First-principles data

interstitial H near the interface of amorphous Al2O3 on amorphous In3GaZn2O8, 0.2 Å into the amorphous Al2O3 from interface 2, bonded to 1 O at charge +1, bonded to 1 Ga at charge -1 by TASK (remark: one site in one model; one charge is only metastable; the same calculation in HSE06 missed its lab check) -> transition level above valence band of amorphous In3GaZn2O8 (+1/-1) 2.55 eV
single oxygen vacancy flanked by 2 N that substitute for 2 O, near the interface of amorphous HfO<sub>2</sub> on amorphous In<sub>3</sub>GaZn<sub>2</sub>O<sub>8</sub>, distance from interface 1 into the amorphous In<sub>3</sub>GaZn<sub>2</sub>O<sub>8</sub>: 0.5 Å by HSE06 hybrid DFT (remark: one site in one model; the glass itself may hold the carrier; the defect moves or rebonds away from this site; a nearby site is lower; a lower state of another sort isn't counted; this method missed its lab check) -> transition level above valence band of amorphous In3GaZn2O8 (+4/0) 2.13 eV